Simulation summary

Ca3Pd8Au in Cm, neutral Pd vacancy (site 1 of 4), 36-atom cell, from the pure elements by optB88-vdW (remark: doubtful: it includes the strain energy of another functional's geometry) => defect formation energy 1.09 eV
LaYSbO<sub>2</sub>(100) surface in I4mm, no. 107, slab thickness = 9.8 Å by HSE12 (remark: doubtful) => work function 2.68 eV
kesterite-type Cu<sub>2</sub>ZnGeTe<sub>4</sub>, Ag at the Cu position (site 2 of 2), substituted fraction x = 1/10 by DFT (PBEsol) => computed gap between filled and empty levels 0.000 eV
Ge<sub>4</sub>P<sub>7</sub>N in R3, no. 146 by r2SCAN meta-GGA => density 4.354 g/cm³, mean distance to the nearest neighbour 2.133 Å, lattice constant a 8.242 Å, lattice constant c 10.14 Å, mean distance from P to its nearest neighbour 2.046 Å
Hf<sub>2</sub>TiO<sub>6</sub>(001) surface in P4<sub>2</sub>/mnm, no. 136, slab thickness = 14.0 Å by HLE17 => electron affinity 3.42 eV
YPdZn<sub>4</sub> in F-43m, no. 216, Hf at the Y position, substituted fraction x = 1/4 by HSE06 hybrid DFT (remark: doubtful: the cells may differ in a second way, such as a distortion that only some of them made, so their differences needn't come from the stated change) => density of states within about 0.4 eV of the Fermi level 0.462 states/eV per atom
BaAu<sub>2</sub>O<sub>2</sub> in I4<sub>1</sub>/amd, no. 141, neutral Au vacancy, periodic cell with 30 atoms by DFT (PBEsol) => computed widest gap near the Fermi level 1.870 eV, computed gap between filled and empty levels 0.000 eV
NaP<sub>4</sub>N<sub>7</sub> in C2/c, no. 15, Sn at the P position (site 1 of 2), substituted fraction x = 1/16 by HSE06 hybrid DFT => lattice constant a 12.48 Å, lattice constant b 8.621 Å, lattice constant c 5.176 Å, mean distance from the doped site to its 4 nearest neighbours 1.988 Å, change in volume per atom 2.300 %